rev-vdW-DF2 run on uncoated GaN(10-10) substrate, ordered monolayer of the amine C10H6F17N (R-NH2 → RNH2*, R = 1H,1H,2H,2H-perfluorodecyl), 2.43 molecules per nm², 2 per cell (remark: this kind of calculation missed its lab check; such tilts were far too large; protons moved, so the layer isn't quite the equation's product) finished: mean tilt angle θ of the tails relative to the surface normal = 54 °